Computed values

We ran r2SCAN+rVV10 on a Si atom (in Cl4Si2; bonded to Cl and Si, and to 2 N of the surface) of the adsorbed product of the step N-H* + N-Si(SiCl3)Cl2* → (N)2Si(SiCl3)Cl* + HCl (earlier: Si2Cl6 binds at N-H and loses Cl as HCl; SiCl3 = trichlorosilyl) on Si3N4(0001) (β phase, NH2: 6.0 nm⁻², NH: 6.0 nm⁻²) (adsorption density 0.67 nm⁻²) (remark: the product may have lower forms) and found that its internuclear distance of the silicon-chlorine bond is 2.10 Å, its Si–Si bond length is 2.35 Å, its minimum Si–N bond distance to the substrate is 1.70 Å, its longest Si–N(surf) bond length is 1.73 Å and its vertical offset Δz from the highest non-H atom of the pre-adsorption surface is 0.2 Å.